Simulation summary

HSE06 on r²SCAN geometries gives an O atom (bonded to 1 In, 1 Ga and 1 Zn at 1.95 to 2.07 Å) in amorphous In-Ga-Zn oxide (In:Ga:Zn = 4:2:3) (defect-free, quenched sample 6) (remark: such values missed their lab check; a learned potential made the glass) a ¹⁷O C_Q of 3.66 MHz. binary-encounter-Bethe (BEB) theory on Hartree-Fock orbitals with an ωB97M-V threshold predicts that gaseous SeF3 (name: selenium trifluoride) (remark: not checked against measurements) has a total electron-impact ionization cross section Q_ion(12 eV) of 0.0315 Å², a total electron-impact ionization cross section Q_ion(15 eV) of 0.178 Å², a total electron-impact ionization cross section Q_ion(20 eV) of 0.747 Å², a total electron-impact ionization cross section Q_ion(30 eV) of 2.52 Å², a total electron-impact ionization cross section Q_ion(50 eV) of 4.55 Å² and a total electron-impact ionization cross section Q_ion(70 eV) of 5.42 Å². HSE06 on r²SCAN geometries gives a Zn atom (bonded to 4 O at 1.92 to 2.08 Å) in amorphous phase of In-Ga-Zn-O with 4:1:1 cation stoichiometry (defect-free, quenched sample 3) (remark: such values missed their lab check; a learned potential made the glass) a zinc-67 quadrupolar coupling C_Q of 23.7 MHz. HSE06-D3(BJ)//r²SCAN+rVV10 predicts that the reaction O-H* + GaMe3 → O-GaMe2* + CH4 (first ligand exchange) on Si(100)-(2×1):OH,H with one OH and one H per dimer and the OH groups aligned along one side of the row (1.18 nm² cell) (remark: not checked against measurements; includes a rearrangement after desorption) has an energy required to desorb the gaseous product of -0.10 eV. ωB97M-V/SMD//B3LYP-D4 gives the Si–H bond-breaking reaction of Si(OSiH3)3–H, a cluster model for native SiO_x on Si, with H2F3⁻(aq) (3 further explicit waters, etchant at 1 mol/L, an alternative to the lowest path found, associative path) (remark: this method missed its lab check) a Δ‡G at 25 °C (greatest increase from the reactants or any preceding local minimum) of 77.2 kJ/mol. PBEsol ΔSCF on r²SCAN+rVV10 geometries predicts that a surface As atom (bonded to S and 2 Ga; level with the surface's top heavy atom; one of 4 alike) of GaAs(100)-(2×2), ending in As-S pairs (remark: its lab check passed, but had no case like this) has an As 3d5/2 relative binding energy (substrate line set to zero) of 0.32 eV. LC-ωPBE-D3(BJ)/SMD//B3LYP-D4 gives the aqueous cleavage of the Si-N bond of Si(NH2)2-NH in the ring Si(NH2)2NH(SiH2NH) (a cluster model of silicon nitride) by F⁻ (3 further explicit waters, etchant at 1 mol/L, associative path) (remark: this method missed its lab check; in ωB97M-V/SMD it lies below a neighboring minimum, so is no barrier from that side) a free energy of the third transition state (Si-N bond breaking with hydrogen transfer) with respect to the isolated reactants at 25 °C of 23.5 kJ/mol. LAK on r²SCAN geometries gives a Zn atom (bonded to 4 O; 2.91 Å from the defect) at interstitial H (charge +1; as a hydroxyl; nearest metals Ga at 2.4 Å, Zn at 2.4 Å, Zn at 2.6 Å, Zn at 2.9 Å and Zn at 3.2 Å) in a-InGaZnO4 cooled at a rate of 270 × 10¹² K/s (remark: such values missed their lab check; a learned potential made the glass) a zinc-67 quadrupolar coupling C_Q of -24.4 MHz. optB88-vdW//rev-vdW-DF2 gives the reaction CH2CHC(C)O* + O* → CHCHC(C)O* + OH* on the Mo(321) surface (remark: the same calculation in rev-vdW-DF2 missed its lab check) a ΔE‡ from the separately adsorbed reactants of 1.35 eV. LC-ωPBE-D3(BJ)/SMD//B3LYP-D4 predicts that the cleavage of the Sn–O bond by H2SO4 in water for the Sn(OH)3-OSn(OH)3 cluster model of SnO2 (3 further explicit waters, etchant at 1 mol/L, its parts already together, a path on which the metal first binds the new group) (remark: this method missed its lab check; includes the metal's uptake of water; the metal may hold too few waters; forms with a further bridge, which can be much lower, were left out) has a relative Gibbs energy of the pre-reactive complex (25 °C, separated reactants as zero) of -100.3 kJ/mol, a relative Gibbs energy of TS1 (Sn-O formation, 25 °C, separated reactants taken as zero) of -81.3 kJ/mol, a relative free energy ΔG of IM1 at 25 °C (bond still intact, new ligand other than water at the metal centre, separated reactants taken as zero) of -137.9 kJ/mol, a free energy of intermediate 2, with the bond unbroken and a new non-aqua ligand on the metal centre, relative to the isolated reactants at 25 °C of -86.7 kJ/mol, a ΔG(TS3, Sn–O cleavage) vs. separated reactants at 25 °C of -84.4 kJ/mol and a product-complex free energy at 25 °C, referenced to the free reactants of -90.4 kJ/mol. binary-encounter-Bethe (BEB) theory on Hartree-Fock orbitals with an ωB97M-V threshold predicts that gaseous AlHI2 (name: hydridodiiodoaluminium) (remark: not checked against measurements) has a peak total electron-impact ionisation cross-section of 13.7 Å² and an incident electron energy at maximum ionization cross section of 54 eV. r²SCAN+rVV10 predicts that the reaction Hf(OCH3)4* → Hf vacancy + Hf(OCH3)4(g) at a top Hf atom (originally bonded to 4 O and 3 Cl) on chlorinated monoclinic HfO2(-111), with 9.2 Cl per nm² (1.31 nm² cell) (remark: not checked against measurements; a state may be metastable; includes the strain of a crowded layer; may include a rearrangement of the surface) has a desorption energy of the volatile etch product of 3.84 eV.